a-SiCN:H with 39 at.% H (modeled as Si₃₆N₂₂C₂₈H₅₄), reaction Si-CH3 + NH3 → Si-NH2 + CH4 of one molecule with one Si-CH3 bond, at one 1.85 Å bond picked for a low product, with the attacked Si bonded to 2 N and 2 C, and the leaving C to 3 H and 1 Si at angles of 108°, 110° and 114° to the bond; r²SCAN on r²SCAN+rVV10 geometries (remark: not checked against measurements; the glass is a bond-switching model); reactant complex energy with respect to the isolated molecule and the empty glass -0.10 eV